Compound; Space group; System; Theory; Remark; Result
AgTaF6 (silver hexafluorotantalate); P42/mcm; point defect Zr(Ta), 1-in-4 replacement; DFT (PBEsol); doubtful; "net spin moment of the cell 0.116 μB; largest spin moment on one atom 0.193 μB"
Cs2US4; I4/mmm; vanadium substituting for U, 1-in-5 replacement; DFT (PBEsol); -; "net spin moment of the cell 1 μB; largest spin moment on one atom 0.183 μB"
CaIrO3-type magnesium metagermanate; -; point defect Ir(Mg), 1-in-6 replacement; PBEsol+SOC; -; "net spin moment of the cell 0.941 μB; largest spin moment on one atom 0.642 μB; largest orbital moment on one atom, in size 0.340 μB"
H2MnP2O7; C2/c; Au substituting for Mn, 1 in 4; TASK; doubtful: the moment doesn't fit the electron count, so bands are partly filled on this k-mesh; "net spin moment of the cell 14.25 μB; largest spin moment on one atom 4.583 μB"
Ag4Mn3Te8; R-3m; point defect Al(Mn), 1-in-6 replacement; HSE06 hybrid DFT; -; "net spin moment of the cell 18.71 μB; largest spin moment on one atom 4.401 μB"
In6AlAs4Sb3; R3m; point defect V(In)^{0} (site 1 of 6), supercell of 42 atoms; r2SCAN+D3(BJ)-ATM; doubtful: the moment doesn't fit the electron count, so bands are partly filled on this k-mesh; "net spin moment of the cell 0.778 μB; largest spin moment on one atom 0.231 μB"
AlB2As3; P3m1; Si substituting for As (next to 3 Al and 1 B), 1 in 27; r2SCAN meta-GGA; doubtful; "net spin moment of the cell 0.366 μB; largest spin moment on one atom 0.036 μB"
CdSnZn2Te4; I-4; point defect Sb(Cd), 1-in-4 replacement; MS1; doubtful; "net spin moment of the cell 0.500 μB; largest spin moment on one atom 0.103 μB"
Bi2Se3O10; C2/c; Au substituting for Se (4-fold site), 1 in 6; DFT-LDA; -; "net spin moment of the cell 3 μB; largest spin moment on one atom 0.463 μB"
stannite-type Cu2CdSiTe4; -; point defect Se(Cu), 1-in-8 replacement; r2SCAN meta-GGA; -; "net spin moment of the cell 1 μB; largest spin moment on one atom 0.270 μB"
CuV2F12; -; point defect O(F) (site 6 of 6) in a sheet, 2.08% O-doped; r2SCAN+rVV10; -; "net spin moment of the cell 5 μB; largest spin moment on one atom 1.146 μB"
K2SCl6; C2/m; point defect Bi(S), 1-in-4 replacement; r2SCAN meta-GGA; -; "net spin moment of the cell 1 μB; largest spin moment on one atom 0.127 μB"
La2NiGaO6; C2/m; point defect V(O)^{0} (site 1 of 2), supercell of 40 atoms; HSE06 hybrid DFT; doubtful; net spin moment of the cell 4 μB
MgZnS2; P-4m2; Ga substituting for Zn, 1 in 8; LMBJ; -; "net spin moment of the cell 1 μB; largest spin moment on one atom 0.349 μB"
Ga6Al2NP7; Pm; neutral Ga vacancy (site 4 of 6), 32-atom cell; r2SCAN+D4; doubtful: the moment doesn't fit the electron count, so bands are partly filled on this k-mesh; "net spin moment of the cell 1.667 μB; largest spin moment on one atom 0.652 μB"
AgCu2PS4; Pmn21; point defect I(S) (site 2 of 3), 1-in-16 replacement; PBEsol+D3(BJ); -; "net spin moment of the cell 0.978 μB; largest spin moment on one atom 0.163 μB"
Mg2GaPN4; Pmn21; point defect Cu(Mg), 12.5% Cu-doped; r2SCAN meta-GGA; -; "net spin moment of the cell 1 μB; largest spin moment on one atom 0.482 μB"
wolframite-type scandium tantalate; -; point defect Ag(Sc), 25% Ag-doped; TPSS; -; "net spin moment of the cell 2 μB; largest spin moment on one atom 0.751 μB"
ordered Cd0.2Zn0.8O; Imm2; point defect As(O) (next to 2 Cd and 2 Zn), 1-in-15 replacement; optB88-vdW; -; "net spin moment of the cell 0.996 μB; largest spin moment on one atom 0.483 μB"
Hf2TaPt9; P4/mmm; point defect Ti(Hf), 1-in-4 replacement; DFT (PBEsol); doubtful; net spin moment of the cell 0.545 μB
TaAgS2; P63/mmc; point defect V(Ta)^{0}, supercell of 32 atoms; HSE06 hybrid DFT; doubtful; net spin moment of the cell 1 μB
Pb3O4 (red lead); Pbam; point defect Co(Pb) (site 1 of 2), 1-in-12 replacement; r2SCAN+rVV10; -; "net spin moment of the cell 1 μB; largest spin moment on one atom 0.872 μB"
MgScCrS4; Imma; point defect Cr(Mg)^{0}, supercell of 28 atoms; mTASK; -; "net spin moment of the cell 16 μB; largest spin moment on one atom 3.814 μB"
epsilon-InSe; P-6m2; Be substituting for Se (site 2 of 2), 1 in 16; optB86b-vdW; doubtful; "net spin moment of the cell 0.194 μB; largest spin moment on one atom 0.032 μB"